Calculated properties

r2SCAN ΔSCF run on Si, defect pair of a substitutional S atom and an interstitial F atom, charge +1, atom: S with 3 Si at 2.29 to 2.30 Å and 1 F at 2.46 Å, part of the defect (remark: such values missed their lab check, which had only other elements; one k-point can split like atoms by about 0.3 eV) finished: S 2p initial-state CLS vs. S_Si (q = 0) = -0.15 eV
optB88-vdW//rev-vdW-DF2 run on Si-terminated PtSi(011) slab (axes b < a < c) carrying adsorbed CHCHCHCC (remark: the same calculation in rev-vdW-DF2 missed its lab check; the surface itself rearranges) finished: energy of formation from CH4(g) and H2(g) = 6.78 eV
rev-vdW-DF2 run on β-Si3N4(0001) (NH2: 6.0 nm⁻², NH: 6.0 nm⁻²), band of the rock of NH2 bonded to Si (the higher in wavenumber of 2 such; 4 modes per cell) at the reacting site after the step N-H* + MoCl5 → N-MoCl4* + HCl, 1.5 nm² cell (remark: such values missed their lab check in r2SCAN+rVV10; the product may have lower forms) finished: mean harmonic wavenumber weighted by IR intensity = 877 cm⁻¹
LAK run on O vacancy in Ti3AlC(001)/a-HfO2/Ti3AlC(001), 7.4 Å from the electrode's outer plane at interface 2, in the amorphous HfO2, at a site bonded to 3 Hf, 7.2×10¹³ per cm² (remark: one site in one model; not checked against measurements) finished: formation energy with E_F at the electrode Fermi level, relative to O2 molecules = 6.22 eV, O scavenging energy, site to electrode interstitial (negative if favorable) = 2.16 eV, reaction energy for O scavenging from this site by an existing C vacancy in the electrode (negative = exothermic) = 0.77 eV, ΔE_seg of O from this site to the nearer interface (negative = favourable) = 0.77 eV
ωB97M-V//ωB97X-D3(BJ) run on gas-phase reaction C2HCl3⁺ → CCl2CH⁺ (rearranged) + Cl, parent molecule: trichloroethylene (remark: not checked against measurements) finished: reaction energy for dissociation at 0 K = 3.19 eV
TASK run on oxygen vacancy near the a-SiO2/a-InGaZnO4 interface, 3.2 Å into the amorphous SiO2 from interface 1, at a site bonded to 2 Si (remark: one site in one model; includes a wider rearrangement of the stack; not converged with the cell's size; the same calculation in HSE06 missed its lab check) finished: disproportionation energy U_eff for 2 D^q → D^(q+1) + D^(q−1), q = +1 = -2.88 eV
r2SCAN run on Al2Cu [No. 140], He bound to the Al vacancy, He next to 9 Al and 4 Cu finished: ħω_min of the three He normal modes (frozen host) = 36 meV, He LVM energy (middle of 3 modes, fixed host) = 48 meV, highest vibrational mode energy ħω of He (host atoms fixed) = 52 meV
transition-state theory on optB88-vdW//r2SCAN+rVV10 run on clean (0001) facet of Ru, reaction Hf(NMe2)4 → C8H23HfN4* + H* (by C-H scission; Hf(NMe2)4 = tetrakis(dimethylamido)hafnium) at a full inhibitor layer of isopropanol (bound by iPrOH → C3H7O* + ½ H2; 3.8 per nm²), less one molecule per cell,, 1.57 nm² cell, gas at 10 Pa (remark: not checked against measurements; no path to this product was searched; the inhibitors move aside, over an unknown barrier; with estimated vibrations) finished: log k_b (base 10, backward reaction, s⁻¹) at 250 °C = 7.4
ωB97M-V//ωB97X-D3(BJ) run on the gas-phase oxygen transfer MoOCl4 + CO → MoCl4 + CO2 (remark: this method missed its lab check on activation energies; a far lower saddle may exist) finished: transition-state enthalpy relative to the separated reactants at 298 K for the triplet pathway = 226.5 kJ/mol
PBEsol run on phosphorus substituted for silicon at the (110) twin boundary in MnP-structured NiSi, one solute atom per 0.68 nm² (remark: not checked against measurements; the fracture surfaces are metastable) finished: Rice-Wang strengthening energy per solute atom (positive = strengthening, negative = embrittling), solute in its most stable site on either fracture surface = -0.62 eV
ωB97M-V without VV10//ωB97X-D3(BJ) run on gaseous Sc(SH), name: (sulfanyl)scandium (remark: a ground state's spin is unsure; spin-contaminated) finished: electric dipole moment = 3.30 D
r2SCAN run on monoclinic HfO2 [P21/c], interstitial B, charge +1, C1 symmetry, local vibrational mode: the 2nd highest of 2, an asymmetric O-B-O stretch (remark: its lab check passed, but had no case like this) finished: harmonic wavenumber = 999 cm⁻¹, mode wavenumber in the harmonic approximation (defect B as B-10 rather than B-11) = 1032 cm⁻¹, harmonic wavenumber after ¹⁶O → ¹⁸O isotopic substitution of one oxygen atom 1.43 Å from the defect's boron = 987 cm⁻¹
a collision-limit estimate on ωB97M-V//PBE0-D3(BJ) run on the gas-phase reaction Hf(vinyl)(OMe)3 → Hf(OMe)3 + vinyl (remark: not checked against measurements) finished: log10(k∞,max/s⁻¹) at 200 °C = -19.2, log10(k∞,max/s⁻¹) at 300 °C = -12.2, log10(k∞,max/s⁻¹) at 400 °C = -7.3
optB88-vdW//rev-vdW-DF2 run on CNH2 adsorbed on Mo(111) (remark: the same calculation in rev-vdW-DF2 missed its lab check) finished: formation energy E_f with respect to gaseous CH4, NH3 and H2 = 0.59 eV
PBE0-D3(BJ) run on the gas-phase reaction Al(NH2)(NMe2)2 → Al(NH2)(NMe2) + NMe2 (remark: not checked against measurements) finished: bond-breaking enthalpy at 298 K = 361.1 kJ/mol, reaction entropy ΔS_r (298 K, 1 bar) = 197 J/(mol K)
r2SCAN+rVV10 run on cluster of 3 In atoms on the clean Ta termination of θ-TaN(0001), lowest form found, unreacted with the surface (remark: this method missed its lab check; the program warned about an electronic state; the slab's magnetism may be an artefact) finished: E_b/n relative to isolated adatoms (positive = attractive) = 0.20 eV, energy required to detach a single atom from the cluster onto the bare surface as an isolated adatom = 0.48 eV, average energy per atom needed to remove all atoms of the cluster from the surface to vacuum as free atoms = 3.68 eV
HSE06 on r2SCAN geometries run on amorphous In-Ga-Zn oxide (In:Ga:Zn = 4:1:1), O atom (bonded to 4 In; 2.49 Å from the defect) at an O vacancy (charge 0; the missing O was bonded to 4 In; nearest metals In at 1.7 Å, In at 1.9 Å, In at 2.4 Å, In at 2.7 Å and In at 3.5 Å) (remark: such values missed their lab check; a learned potential made the glass) finished: C_Q(¹⁷O) = -1.26 MHz
rev-vdW-DF2 on r2SCAN+rVV10 geometries run on single sodium atom on free-standing graphene with a C monovacancy under a 2% biaxial tensile strain (remark: the same calculation in r2SCAN+rVV10 missed its lab check; the saddle is unconfirmed) finished: energy at the penetration transition state, referenced to the free atom = 2.89 eV
RPBE//r2SCAN+rVV10 run on bare C54-TiSi2(001), acetylacetone (enol) adsorbed, 1.57 nm² cell (remark: not checked against measurements; the slab has a lower form) finished: molecular adsorption energy (negative if bound) = -0.76 eV
rev-vdW-DF2 run on adsorbed SiH on the (110) surface of tungsten, 1.14 nm² cell finished: E_f per adsorbate at 14.1 nm⁻² (average, referenced to SiH4(g) and H2(g)) = -1.09 eV
PBEsol run on MoSi2 [No. 139], randomly distributed Ge_Si substitutional defects, 12.2 per 100 lattice sites, or 18% of the Si sites finished: typical spacing from one germanium atom to the closest other germanium atom = 2.68 Å, typical nearest-neighbor distance from Ge to Mo = 2.62 Å, typical nearest-neighbor distance from Ge to Si = 2.62 Å, typical spacing from one molybdenum atom to the closest other molybdenum atom = 3.19 Å, typical nearest-neighbor distance from Mo to Si = 2.58 Å, typical spacing from one silicon atom to the closest other silicon atom = 2.58 Å
vdW-DF2 run on trimethylchlorosilane (TMCS) on a bare (110)-oriented RuO2 substrate, coverage 0.85 per nm², intact (remark: at best metastable, as a reacted form is lower in r2SCAN+rVV10) finished: shortest interfacial Cl-Ru bond, adsorbate Cl to substrate Ru = 2.67 Å
PBEsol ΔSCF on r2SCAN+rVV10 geometries run on α-cristobalite SiO2(101) surface with 4.9 single silanol groups per nm², N atom (in Cl4H2NSi2; bonded to 2 H and Si; accepting an H bond from O, donating an H bond to O) of the adsorbed product of the step O-Si(SiCl3)Cl2* + NH3 → O-Si(SiCl3)Cl(NH2)* + HCl (earlier: Si2Cl6 binds at O-H and loses Cl as HCl; SiCl3 = trichlorosilyl), coverage 0.61 per nm² (remark: not checked against measurements; the product may have lower forms) finished: N 1s binding energy shift relative to N bonded to 3 H in gas-phase NH3 = -0.61 eV
optB88-vdW//rev-vdW-DF2 run on surface reaction CH2CCHC(ads) + O(ads) → CHCCHC(ads) + OH(ads) on Rh(111) (remark: not checked against measurements) finished: energy of reaction with all species adsorbed separately = 0.38 eV